Calculated properties

MgGaOSCl (P-3m1) was studied in r2SCAN+rVV10, where its E_form equals -1.84 eV/atom.

MgAl₂C₂ (P3m1) was studied in DFT (r2SCAN), where its calculated density equals 2.77 g/cm3 and its cohesive energy equals 4.78 eV/atom.

The (110) surface plane of TlBi₁₁O₆F₂₄ (P1) was studied in r2SCAN+rVV10, where its surface energy equals 0.50 J m⁻².

Pt₅Zn₃ (Cmmm) was studied in DFT (r2SCAN), where its total magnetic moment per atom equals 0.00 μ_B/atom.

Within r2SCAN+rVV10, LaY₃Se₄ (P6₃/mmc) is found to have a total magnetic moment per atom of 0.00 μ_B/atom.

Ta₂NbO₇F (Cm) was studied in DFT (r2SCAN), where its total magnetic moment per atom equals 0.00 μ_B/atom.

Within DFT (r2SCAN), Hf7Nb2N9 (I4mm) is found to have an average volume per atom of 11.4 Å³ per atom.

Within DFT (r2SCAN), ZrGa₂ (Cmmm) is found to have a calculated density of 7.21 g/cm3, a decomposition energy (negative if stable) of 26 meV atom⁻¹, a cohesive energy of 4.41 eV/atom and an electronic density of states at the Fermi level N(EF) of 0.31 per eV per atom.

The (111) surface of PaIrSn (F-43m) was studied in DFT (r2SCAN) (remark: may be polar), where its surface energy equals 1.58 J m⁻².

Within DFT (r2SCAN), LuO(OH) (P21/m) is found to have a calculated density of 8.35 g/cm3, a decomposition energy (negative if stable) of -19 meV atom⁻¹ and a cohesive energy of 5.93 eV/atom.

Within r2SCAN+rVV10, Tl₈Al₄Si₂Te₃S₁₁ (P1) is found to have a calculated density of 5.46 g/cm3 and a cohesive energy of 3.80 eV/atom.

Ni₃W₇O₂₀ (C2/m) was studied in DFT (r2SCAN), where its maximum local magnetic moment equals 1.60 μ_B, its volume magnetization μ0M equals 0.00 T, its magnitude of the spin polarisation P at the Fermi energy equals 0.00 % and its energy change from FM to the most stable non-FM ordering equals -8 meV per magnetic atom.

GdBiTaV₅O₁₈ (P1) was studied in hybrid DFT (HSE06), where its computed direct band gap equals 3.98 eV.

The (211) surface plane of Li₄Cu₂Zn₇Al₄Se₁₆ (I4̄2m) was studied in DFT (r2SCAN), where its surface energy equals 0.56 J m⁻².

Within r2SCANh, GeAs (C2/m) is found to have an E_form of -0.05 eV/atom.

cubic Zr₂C (Fd3̄m) was studied in DFT (r2SCAN), where its modulus of rigidity (G) equals 72.2 GPa and its modulus of elasticity in tension equals 184 GPa.